indium gallium oxide (amorphous, 1 In per 5 Ga), O atom (bonded to 1 In and 2 Ga; 2.94 Å from the defect) at an O vacancy holding one H (charge +1; as H on metal; the missing O was bonded to 1 In and 2 Ga; nearest metals Ga at 1.6 Å, Ga at 2.0 Å, In at 2.5 Å, Ga at 3.3 Å and Ga at 3.6 Å)
functional: LAK on r2SCAN geometries
remark: such values missed their lab check; a learned potential made the glass
quadrupole coupling C_Q of ¹⁷O: 5.00 MHz

gallium zinc oxide (amorphous, 1 Ga per 1 Zn), O atom (bonded to 2 Ga and 2 Zn at 1.85 to 2.40 Å), defect-free, quenched sample 5
functional: r2SCAN
remark: such values missed their lab check; a learned potential made the glass; the sign means little, as η is near 1
quadrupole coupling C_Q of ¹⁷O: 3.94 MHz
field-gradient asymmetry η: 0.98